[TASK] Ga4AlP4Sb [Imm2]: hole effective mass m_h* harmonically averaged over directions = 0.307 m_e
[r2SCAN+SOC] CuLuSi [P6_3mc]: mean density of states in a window of roughly ±0.2 eV centred on E_F = 0.183 states/eV per atom
[BEEF-vdW] SnFe6Ge [P4/mmm]: net spin moment = 1.74 μB per atom
[HSE06+D3(BJ)] Hf4N4At3Br [Fmm2]: conduction-band effective mass = 0.42 m_e